{"compound": "Y3BiO7", "space_group": "P-1", "system": "substitutional germanium impurity at the bismuth site (GeBi) (site 2 of 2), 1 of 4 replaced", "method": "r2SCAN", "total spin magnetic moment of the cell [Bohr magnetons]": 1, "highest spin moment of any atom [Bohr magnetons]": 0.227}
{"compound": "K2CaSnO4", "space_group": "P2/m", "system": "neutral potassium-on-calcium antisite defect (KCa), supercell size: 32 atoms", "method": "LDA", "total spin magnetic moment of the cell [Bohr magnetons]": 1, "highest spin moment of any atom [Bohr magnetons]": 0.179}
{"compound": "LiFeTi2O6", "space_group": "R3", "system": "neutral Li-on-Ti antisite (6-fold site), 40-atom cell", "method": "AM05", "remark": "not the ground state; doubtful: the moment doesn't fit the electron count, so bands are partly filled on this k-mesh", "total spin magnetic moment of the cell [Bohr magnetons]": 16.7, "highest spin moment of any atom [Bohr magnetons]": 3.616}
{"compound": "Y6NiSn2", "space_group": "P-62m", "system": "neutral Ni-on-Sn antisite, 27-atom cell", "method": "PBEsol", "remark": "doubtful", "total spin magnetic moment of the cell [Bohr magnetons]": 1.95}
{"compound": "KLaTi2O6", "space_group": "Imm2", "system": "neutral potassium-on-lanthanum antisite defect (KLa), supercell size: 40 atoms", "method": "r2SCAN+rVV10", "total spin magnetic moment of the cell [Bohr magnetons]": 2, "highest spin moment of any atom [Bohr magnetons]": 0.126}
{"compound": "21R-SiC", "system": "substitutional selenium impurity at the silicon site (SeSi) (site 1 of 7), 14.3% Se-doped", "method": "r2SCAN", "remark": "doubtful: the moment doesn't fit the electron count, so bands are partly filled on this k-mesh", "total spin magnetic moment of the cell [Bohr magnetons]": 0.935, "highest spin moment of any atom [Bohr magnetons]": 0.412}
{"compound": "Rb5AgAs2", "space_group": "R-3m", "system": "substitutional tin impurity at the arsenic site (SnAs), 1 of 8 replaced", "method": "LDA", "total spin magnetic moment of the cell [Bohr magnetons]": 0.993, "highest spin moment of any atom [Bohr magnetons]": 0.532}
{"compound": "Li2Sb", "space_group": "P-62c", "system": "substitutional gallium impurity at the antimony site (GaSb) (11-fold site), 1 of 12 replaced", "method": "r2SCANh", "remark": "doubtful: the moment doesn't fit the electron count, so bands are partly filled on this k-mesh", "total spin magnetic moment of the cell [Bohr magnetons]": 1.5, "highest spin moment of any atom [Bohr magnetons]": 0.379}
{"compound": "Fr2NiO2", "space_group": "I4/mmm", "system": "N substituting for O, 1 in 10", "method": "r2SCAN", "total spin magnetic moment of the cell [Bohr magnetons]": 9, "highest spin moment of any atom [Bohr magnetons]": 1.310}
{"compound": "Ca2SnO4", "space_group": "Imma", "system": "substitutional gallium impurity at the tin site (GaSn), 1 of 4 replaced", "method": "LDA", "remark": "doubtful: the moment doesn't fit the electron count, so bands are partly filled on this k-mesh", "total spin magnetic moment of the cell [Bohr magnetons]": 0.564, "highest spin moment of any atom [Bohr magnetons]": 0.076}
{"compound": "Al7P2As5", "space_group": "I-4m2", "system": "neutral P interstitial, 70-atom cell", "method": "PBEsol+D3(BJ)", "total spin magnetic moment of the cell [Bohr magnetons]": 1, "highest spin moment of any atom [Bohr magnetons]": 0.224}
{"compound": "Ni2SiO4", "space_group": "Fd-3m", "system": "substitutional selenium impurity at the oxygen site (SeO), 1 of 16 replaced", "method": "r2SCAN+rVV10", "total spin magnetic moment of the cell [Bohr magnetons]": 16, "highest spin moment of any atom [Bohr magnetons]": 1.701}
{"compound": "M-YNbO4", "system": "substitutional rhodium impurity at the niobium site (RhNb), 1 of 4 replaced", "method": "AM05", "total spin magnetic moment of the cell [Bohr magnetons]": 2, "highest spin moment of any atom [Bohr magnetons]": 0.957}
{"compound": "Mg3CdZn2Te6", "space_group": "P1", "system": "Sb substituting for Te (site 5 of 6), 1 in 24", "method": "r2SCAN+D4", "total spin magnetic moment of the cell [Bohr magnetons]": 1, "highest spin moment of any atom [Bohr magnetons]": 0.290}
{"compound": "Cs2SrMgBi2", "space_group": "P-4m2", "system": "neutral Sr-on-Cs antisite, 24-atom cell", "method": "PBEsol", "remark": "doubtful", "total spin magnetic moment of the cell [Bohr magnetons]": 0.126, "highest spin moment of any atom [Bohr magnetons]": 0.019}
{"compound": "Mg3S2Se", "space_group": "Cc", "system": "neutral magnesium vacancy defect (VMg) (site 3 of 3), supercell size: 48 atoms", "method": "BEEF-vdW", "total spin magnetic moment of the cell [Bohr magnetons]": 2, "highest spin moment of any atom [Bohr magnetons]": 0.361}
{"compound": "GdH2O2Cl", "space_group": "P21/m", "system": "substitutional hafnium impurity at the gadolinium site (HfGd), 1 of 4 replaced", "method": "HSE06", "total spin magnetic moment of the cell [Bohr magnetons]": 20, "highest spin moment of any atom [Bohr magnetons]": 6.947}
{"compound": "MgVO2", "space_group": "C2/m", "system": "neutral vanadium vacancy defect (Va_V), supercell size: 32 atoms", "method": "r2SCAN", "remark": "doubtful: the moment doesn't fit the electron count, so bands are partly filled on this k-mesh", "total spin magnetic moment of the cell [Bohr magnetons]": 2.64, "highest spin moment of any atom [Bohr magnetons]": 2.141}
{"compound": "NiCdF6", "space_group": "R-3", "system": "Ag substituting for Cd, 1 in 4", "method": "PBEsol", "total spin magnetic moment of the cell [Bohr magnetons]": 1, "highest spin moment of any atom [Bohr magnetons]": 0.494}
{"compound": "Ba3CaTe4", "space_group": "P2/c", "system": "neutral barium vacancy defect (VBa) (site 2 of 3), supercell size: 32 atoms", "method": "HSE06", "remark": "doubtful", "total spin magnetic moment of the cell [Bohr magnetons]": 0.500, "highest spin moment of any atom [Bohr magnetons]": 0.168}
{"compound": "NaAgIn2Te4", "space_group": "I-4", "system": "neutral silver-on-indium antisite defect (AgIn) (site 2 of 2), supercell size: 32 atoms", "method": "DSH", "remark": "doubtful", "total spin magnetic moment of the cell [Bohr magnetons]": 2, "highest spin moment of any atom [Bohr magnetons]": 0.243}
{"compound": "TiMnPd14", "space_group": "P4/mmm", "system": "neutral interstitial carbon atom (C_i), supercell size: 32 atoms", "method": "r2SCAN", "remark": "doubtful", "total spin magnetic moment of the cell [Bohr magnetons]": 10.16}
{"compound": "Zn2In3AlO8", "space_group": "R-3m", "system": "substitutional cadmium impurity at the indium site (CdIn), 1 of 6 replaced", "method": "r2SCAN+rVV10", "total spin magnetic moment of the cell [Bohr magnetons]": 1, "highest spin moment of any atom [Bohr magnetons]": 0.162}
{"compound": "Ni2GeO4", "space_group": "Fd-3m", "system": "substitutional phosphorus impurity at the oxygen site (PO), 1 of 32 replaced", "method": "PBEsol", "total spin magnetic moment of the cell [Bohr magnetons]": 29, "highest spin moment of any atom [Bohr magnetons]": 1.546}
{"compound": "Mg2Cd3ZnSe6", "space_group": "Cm", "system": "neutral magnesium vacancy defect (VMg) (site 2 of 2), supercell size: 36 atoms", "method": "HSE06", "remark": "doubtful", "total spin magnetic moment of the cell [Bohr magnetons]": 2}
{"compound": "LiNO3", "space_group": "C2/c", "system": "F substituting for O, 1 in 18", "method": "LDA", "total spin magnetic moment of the cell [Bohr magnetons]": 1, "highest spin moment of any atom [Bohr magnetons]": 0.408}
{"compound": "HfZrN2O", "space_group": "I4mm", "system": "neutral zirconium vacancy defect (VZr), supercell size: 25 atoms", "method": "vdW-DF-cx", "remark": "doubtful: the moment doesn't fit the electron count, so bands are partly filled on this k-mesh", "total spin magnetic moment of the cell [Bohr magnetons]": 3.238, "highest spin moment of any atom [Bohr magnetons]": 0.507}
{"compound": "CaPS3", "system": "neutral sulfur-on-phosphorus antisite defect (SP) in a sheet, supercell size: 40 atoms", "method": "LDA", "total spin magnetic moment of the cell [Bohr magnetons]": 1, "highest spin moment of any atom [Bohr magnetons]": 0.227}
{"compound": "In6GaAlN8", "space_group": "Cm", "system": "neutral nitrogen vacancy defect (VN) (site 4 of 8), supercell size: 32 atoms", "method": "r2SCAN+D3(BJ)-ATM", "remark": "doubtful", "total spin magnetic moment of the cell [Bohr magnetons]": 0.339, "highest spin moment of any atom [Bohr magnetons]": 0.021}
{"compound": "Ga4P3As", "space_group": "P2221", "system": "substitutional germanium impurity at the arsenic site (GeAs), 1 of 4 replaced", "method": "PBEsol", "remark": "doubtful", "total spin magnetic moment of the cell [Bohr magnetons]": 0.184, "highest spin moment of any atom [Bohr magnetons]": 0.037}
{"compound": "Na2SnF6", "space_group": "P-31m", "system": "substitutional mercury impurity at the sodium site (HgNa), 1 of 6 replaced", "method": "LDA", "remark": "doubtful", "total spin magnetic moment of the cell [Bohr magnetons]": 0.409, "highest spin moment of any atom [Bohr magnetons]": 0.176}
{"compound": "Tl3TaS3Se", "space_group": "R3m", "system": "substitutional cadmium impurity at the thallium site (CdTl), 1 of 12 replaced", "method": "r2SCAN", "total spin magnetic moment of the cell [Bohr magnetons]": 1, "highest spin moment of any atom [Bohr magnetons]": 0.280}